DFT results

3C-SiC (F-43m), aluminum replacing silicon next to boron replacing carbon (Al_Si–B_C), 3C polytype, charge -1, spin 1/2, about C3v symmetry, nucleus: B with 3 Si at 1.91 Å and 1 Al at 2.13 Å, part of the defect and with the most spin
functional: DD-PBE0 on HSE06 geometries
isotropic hyperfine parameter a for ¹¹B: 18.3 MHz
¹¹B anisotropic hyperfine constant b (A∥ = a + 2b): 30.6 MHz
nuclear quadrupole coupling constant of ¹¹B: 2.29 MHz
∫(ρ↑ − ρ↓) dV over the atom's Voronoi cell: 0.461 electrons